DFT results

When an O atom (bonded to 2 Ga and 1 Zn; 3.19 Å from the defect) at an O vacancy (charge +2; the missing O was bonded to 2 Ga and 1 Zn; nearest metals Ga at 1.9 Å, Ga at 2.0 Å, Zn at 2.0 Å, Zn at 3.2 Å and Ga at 3.3 Å) in non-crystalline Ga-Zn oxide of metal composition Ga:Zn = 2:1 is calculated with DFT-r2SCAN (remark: such values missed their lab check; a learned potential made the glass; includes a lasting rearrangement of the glass), the C_Q(¹⁷O) is 4.94 MHz and the asymmetry ηQ of the quadrupole coupling tensor is 0.14.
We ran LAK on r2SCAN geometries on an O atom (bonded to 1 In and 2 Ga at 1.86 to 2.20 Å) in non-crystalline In-Ga oxide of metal composition In:Ga = 1:2 (no defects, quench #5) (remark: such values missed their lab check; a learned potential made the glass) and found that its C_Q(¹⁷O) is 3.77 MHz.
We ran DFT-r2SCAN on an O atom (bonded to 2 Ga and 1 Zn; to 2 Ga and 2 Zn without the defect; 2.36 Å from the defect) at an O vacancy (charge 0; the missing O was bonded to 1 In and 2 Ga; nearest metals In at 1.3 Å, Ga at 1.8 Å, Ga at 2.4 Å, In at 3.3 Å and Zn at 3.5 Å) in non-crystalline In–Ga–Zn oxide with [In]:[Ga]:[Zn] = 2:3:1 (remark: such values missed their lab check; a learned potential made the glass) and found that its C_Q(¹⁷O) is 4.81 MHz and its asymmetry ηQ of the quadrupole coupling tensor is 0.77.
When an O atom (bonded to 2 In and 2 Zn at 2.00 to 2.18 Å) in non-crystalline In–Ga–Zn oxide with [In]:[Ga]:[Zn] = 2:1:3 (no defects, quench #6) is calculated with r2SCAN with semicore states (remark: such values missed their lab check; a learned potential made the glass), the C_Q(¹⁷O) is 1.75 MHz.